DFT results

## ScZrSeS [No. 160]
r2SCAN results
mean Bader charge (Sc): 1.58 e
mean Bader charge (Zr): 1.46 e
mean Bader charge (Se): -1.39 e
mean Bader charge (S): -1.65 e

## Au8ZnGe2 [C2/m]
r2SCAN results
mean Bader charge (Au): -0.23 e
mean Bader charge (Zn): 0.69 e
mean Bader charge (Ge): 0.57 e

## Nb4SnGeB2 [No. 187]
r2SCAN results
mean Bader charge (Nb): 1.18 e
mean Bader charge (Sn): -0.64 e
mean Bader charge (Ge): -0.88 e
mean Bader charge (B): -1.60 e

## Hf2CrIr [Fm-3m]
r2SCAN results
mean Bader charge (Hf): 1.44 e
mean Bader charge (Cr): -0.26 e
mean Bader charge (Ir): -2.62 e

## MnTi4S8 [P-3m1]
r²SCAN+rVV10 results
mean Bader charge (Mn): 1.16 e
mean Bader charge (Ti): 1.79 e
mean Bader charge (S): -1.04 e

## Y3PdIn2Al3 [No. 189]
r2SCAN results
mean Bader charge (Y): 1.58 e
mean Bader charge (Pd): -2.50 e
mean Bader charge (In): -1.79 e
mean Bader charge (Al): 0.45 e

## Tb2FeC4 [No. 72]
r2SCAN results
mean Bader charge (Tb): 1.81 e
mean Bader charge (Fe): 0.62 e
mean Bader charge (C): -1.06 e

## InTe2O5F [No. 20]
r2SCAN results
mean Bader charge (In): 2.10 e
mean Bader charge (Te): 2.45 e
mean Bader charge (O): -1.24 e
mean Bader charge (F): -0.79 e

## NbCo4Ga3 [No. 166]
r2SCAN results
mean Bader charge (Nb): 1.11 e
mean Bader charge (Co): -0.43 e
mean Bader charge (Ga): 0.20 e

## InSnF7 [No. 14]
r2SCAN results
mean Bader charge (In): 2.30 e
mean Bader charge (Sn): 2.89 e
mean Bader charge (F): -0.74 e

## RbWF6 (rubidium hexafluorotungstate(V)) [No. 2]
r²SCAN+U results
mean Bader charge (Rb): 0.94 e
mean Bader charge (W): 3.19 e
mean Bader charge (F): -0.69 e

## LiTlScCl5 [C2/c]
r²SCAN+rVV10 results
mean Bader charge (Li): 0.90 e
mean Bader charge (Tl): 0.79 e
mean Bader charge (Sc): 2.03 e
mean Bader charge (Cl): -0.74 e

## Ba2NiPt4Ge3 [No. 115]
r2SCAN results
mean Bader charge (Ba): 1.30 e
mean Bader charge (Ni): 0.19 e
mean Bader charge (Pt): -0.93 e
mean Bader charge (Ge): 0.31 e

## Zr4AuGa3 [No. 25]
r2SCAN results
mean Bader charge (Zr): 1.45 e
mean Bader charge (Au): -1.96 e
mean Bader charge (Ga): -1.28 e

## Ca2SnN [P21/m]
r2SCAN results
mean Bader charge (Ca): 1.38 e
mean Bader charge (Sn): -0.74 e
mean Bader charge (N): -2.01 e

## Sr(NH3)2Cl2 [No. 12]
r²SCAN+rVV10 results
mean Bader charge (Sr): 1.64 e
mean Bader charge (N): -1.22 e
mean Bader charge (H): 0.41 e
mean Bader charge (Cl): -0.81 e

## KAgTe [No. 194]
r²SCAN+rVV10 results
mean Bader charge (K): 0.79 e
mean Bader charge (Ag): 0.00 e
mean Bader charge (Te): -0.79 e

## CuAmBr6 [No. 12]
r²SCAN+U+rVV10 results
mean Bader charge (Cu): 0.83 e
mean Bader charge (Am): 1.92 e
mean Bader charge (Br): -0.46 e

## Ta4CuGaC2 [No. 187]
r2SCAN results
mean Bader charge (Ta): 1.40 e
mean Bader charge (Cu): -0.86 e
mean Bader charge (Ga): -0.68 e
mean Bader charge (C): -2.02 e

## La2BC2 [I4/mmm]
r2SCAN results
mean Bader charge (La): 1.57 e
mean Bader charge (B): 1.50 e
mean Bader charge (C): -2.32 e

## TiMnRuSb [No. 216]
r2SCAN results
mean Bader charge (Ti): 1.35 e
mean Bader charge (Mn): -0.15 e
mean Bader charge (Ru): -1.10 e
mean Bader charge (Sb): -0.10 e

## V5Mo5Cr2 [No. 12]
r2SCAN results
mean Bader charge (V): 0.57 e
mean Bader charge (Mo): -0.53 e
mean Bader charge (Cr): -0.08 e

## GeVO4 [No. 109]
r²SCAN+U results
mean Bader charge (Ge): 2.58 e
mean Bader charge (V): 2.26 e
mean Bader charge (O): -1.21 e

## Zr8Ni3Ag [P4/mmm]
r2SCAN results
mean Bader charge (Zr): 0.73 e
mean Bader charge (Ni): -1.42 e
mean Bader charge (Ag): -1.14 e